Computed values

At the rev-vdW-DF2 level, an ordered monolayer of the thiol C12H23F3S (R-SH → RS* + H*, R = 12,12,12-trifluorododecyl, H* on a surface anion) on pristine (10-10) face of GaN (2.43 molecules per nm², 2 per cell) (remark: this kind of calculation missed its lab check) shows a monolayer thickness (top atom of the uncoated surface to top atom of the molecules, excluding H) of 10.1 Å.
According to r2SCAN+rVV10//rev-vdW-DF2, SiCl2CH3(a) → CH3(a) + SiCl2(a), CoSi2(110), Co/Si termination (remark: the same calculation in rev-vdW-DF2 missed its lab check) has an E_TS − E_IS, with the adsorbed reactant as initial state of 0.95 eV.
According to rev-vdW-DF2, Al(CH3)2Cl* → Al(CH3)2* + Cl* on Al/Ni-terminated NiAl(110) with 7.5 Cl/nm² preadsorbed (0.94 nm² cell) (remark: this method missed its lab check on clean surfaces' barriers; no saddle was found on the path) has a top of the proposed energy profile, with the gas-phase reactant as the zero of energy of 0.62 eV and a change in energy of the proposed path's highest point on going from the clean to the covered surface, both measured from the gas of 1.57 eV.
At the binary-encounter-Bethe (BEB) theory on Hartree-Fock orbitals with an ωB97M-V threshold level, gaseous Si(OMe)4 (name: tetramethoxysilane) (remark: this method missed its lab check) shows a peak electron-impact total ionization cross section (TICS) of 19.1 Å².